1. TiAgAl2 in No. 99, neutral point defect V_Ag, supercell size: 32 atoms, reference: pure elements: SG4 (remark: doubtful: it includes the strain energy of another functional's geometry) E_form 1.16 eV
2. Sc9Al3N2 in No. 164, neutral point defect V_Sc (13-fold site), supercell size: 28 atoms, reference: pure elements: mBEEF (remark: doubtful: it includes the strain energy of another functional's geometry) E_form 1.76 eV
3. MgPd3P in No. 2, neutral point defect P_Pd (site 1 of 3), supercell size: 30 atoms, reference: pure elements: HSE06 hybrid DFT (remark: doubtful: it includes the strain energy of another functional's geometry) E_form 1.74 eV
4. K2PbHfSe4 in No. 10, neutral point defect V_K (site 1 of 2), supercell size: 32 atoms, reference: pure elements: PET-OMat-S (machine-learned potential) E_form 1.83 eV
5. La2IrIn8 in P4/mmm, neutral In interstitial, 33-atom cell, from the pure elements: GGA-PBEsol (remark: doubtful) E_form 1.05 eV
6. Ba3Mg2Al7 in No. 12, neutral point defect V_Mg, supercell size: 36 atoms, reference: pure elements: HSE06 hybrid DFT (remark: doubtful: it includes the strain energy of another functional's geometry) E_form 1.04 eV
7. Sc4Ir3Ag in No. 166, neutral point defect Ir_Ag, supercell size: 32 atoms, reference: pure elements: HSE06 hybrid DFT (remark: doubtful: it includes the strain energy of another functional's geometry) E_form -1.79 eV
8. SrNiTeO6 in No. 149, neutral point defect Sr_i, supercell size: 27 atoms, reference: pure elements: GGA-PBEsol E_form -2.27 eV
9. Hf2Nb2CN3 in No. 10, neutral point defect V_C, supercell size: 32 atoms, reference: pure elements: GGA-PBEsol E_form 1.30 eV
10. Mg3Cd3Se4Te2 in P1, neutral Mg vacancy (site 1 of 3), 24-atom cell, from the pure elements: GGA-PBEsol (remark: doubtful) E_form 4.35 eV
11. In3Ga2Al3P8 in No. 6, neutral point defect Ga_Al (site 3 of 3), supercell size: 32 atoms, reference: pure elements: r2SCAN meta-GGA E_form 0.47 eV
12. TiAl2Cl8 in No. 15, neutral point defect V_Ti, supercell size: 44 atoms, reference: pure elements: SevenNet-l3i5+D3(BJ) (machine-learned potential) E_form 0.37 eV
13. La4PoTe3 in No. 221, neutral point defect V_La (next to 2 Po and 4 Te), supercell size: 32 atoms, reference: pure elements: r2SCAN+SOC (remark: doubtful: it includes the strain energy of another functional's geometry) E_form 1.30 eV
14. Mg2SnSiN4 in No. 4, neutral point defect V_Mg (site 2 of 2), supercell size: 32 atoms, reference: pure elements: HSE06 hybrid DFT E_form 6.92 eV
15. NaTl2AlF6 in No. 225, neutral point defect Tl_Al, supercell size: 40 atoms, reference: pure elements: optB88-vdW (remark: doubtful: it includes the strain energy of another functional's geometry) E_form 8.25 eV
16. Sc2Pt3Al in R-3m, neutral O interstitial, 24-atom cell, from the pure elements: HSE06 hybrid DFT (remark: doubtful: it includes the strain energy of another functional's geometry) E_form -2.82 eV
17. FeIr5 in No. 65, neutral point defect V_Ir (site 2 of 3), supercell size: 48 atoms, chemical potential limit: Ir-rich: MACE-MPA-0 (machine-learned potential) E_form 1.97 eV
18. In5Ga3Te8 in I4/mmm, neutral Te-on-Ga antisite (site 1 of 2), 32-atom cell, from the pure elements: r2SCAN meta-GGA (remark: doubtful) E_form 0.56 eV
19. NbPt7 in C2/m, neutral Pt vacancy (next to 1 Nb and 11 Pt), 32-atom cell, Pt-rich: GGA-PBEsol E_form 1.84 eV
20. HfPt2S2Se4 in No. 156, neutral point defect V_S (next to 3 Hf), supercell size: 36 atoms, reference: pure elements: MS0 (remark: doubtful: it includes the strain energy of another functional's geometry) E_form 4.22 eV
21. Pd9Ag2Sn in P4/mmm, neutral He interstitial, 24-atom cell, from the pure elements: GGA-PBEsol E_form 3.43 eV
22. HfPtNiZn in No. 216, neutral point defect Pt_Hf, supercell size: 32 atoms, reference: pure elements: BEEF-vdW (remark: doubtful: it includes the strain energy of another functional's geometry) E_form 1.42 eV
23. NpAsS in No. 129, neutral point defect H_i, supercell size: 24 atoms, reference: pure elements: HSE06 hybrid DFT (remark: doubtful: it includes the strain energy of another functional's geometry) E_form 1.74 eV
24. YIn3Te4 in No. 166, neutral point defect V_Y, supercell size: 32 atoms, reference: pure elements: MACE-MPA-0 (machine-learned potential) E_form 3.96 eV